VN (Fm-3m, no. 225), sheared along [11-2] on (111), cell otherwise free to relax; r²SCAN (remark: in r2SCAN the structure is unstable, or nearly so, even before it's strained); linear-elastic shear modulus 198 GPa